Simulation summary

When trigonal Cs6Mn3Cl14 in P3 is calculated with r2SCANh, the theoretical band gap is 1.32 eV.

In experiments on Ga0.75Al0.25As (alloy, F-43m), the band gap is 1.81 eV (film, 300 K, direct, reflectivity). We ran r2SCAN+rVV10 on luzonite-type Ga0.75Al0.25As and found that its theoretical band gap is 1.35 eV.

When CaAl2O4-II is calculated with HSE06, the theoretical band gap is 6.31 eV.

We ran evGW0 on rhombohedral MgAl10O16 in R3m and found that its theoretical band gap is 8.50 eV.